| compound | space group | method | result |
|---|---|---|---|
| Pd4Pt4Al | I4/mmm | r2SCAN | asymmetry parameter η of the Pd EFG tensor 0.88; V_zz at the Pt nucleus -0.72 ×10²¹ V/m²; asymmetry parameter η of the Pt EFG tensor 0.54 |
| NbV₂Ir | #131 | r2SCAN | asymmetry parameter η of the V EFG tensor 0.24 |
| RhIr2Al8 | Immm | r2SCAN | asymmetry parameter η of the Rh EFG tensor 0.10; V_zz at the Ir nucleus -11.0 ×10²¹ V/m²; asymmetry parameter η of the Ir EFG tensor 0.89; magnitude of C_Q(Ir) 217 MHz; frequency of the uppermost Ir NQR line 122 MHz |
| V₃Co₂Pt₃ | #47 | r2SCAN | asymmetry parameter η of the Co EFG tensor 0.08 |
| Ce₃NiPt₂InSn₂ | #38 | r2SCAN | asymmetry parameter η of the In EFG tensor 0.21 |
| Ir₇Sn₄B₃ | #176 | r2SCAN | asymmetry parameter η of the B EFG tensor 0.03 |
| PdPtAg4 | Pmmm | r2SCAN | asymmetry parameter η of the Pd EFG tensor 0.29; V_zz at the Pt nucleus -4.70 ×10²¹ V/m²; asymmetry parameter η of the Pt EFG tensor 0.04 |
| CsPuSeF₂ | #63 | r2SCAN+rVV10 | asymmetry parameter η of the Se EFG tensor 0.14 |
| BiSbTe₃ | #10 | r2SCAN+rVV10 | asymmetry parameter η of the Bi EFG tensor 0.11; V_zz at the Sb nucleus -0.31 ×10²¹ V/m²; asymmetry parameter η of the Sb EFG tensor 0.15 |
| ZrNiRhIr | #47 | r2SCAN | asymmetry parameter η of the Ni EFG tensor 0.09 |
| Fe4CoIr5 | Pmmm | r2SCAN | asymmetry parameter η of the Co EFG tensor 0.29 |
| RhIrZn₆ | #25 | r2SCAN | asymmetry parameter η of the Rh EFG tensor 0.27; V_zz at the Ir nucleus -5.28 ×10²¹ V/m²; asymmetry parameter η of the Ir EFG tensor 0.07; magnitude of C_Q(Ir) 104 MHz; frequency of the uppermost Ir NQR line 52.1 MHz |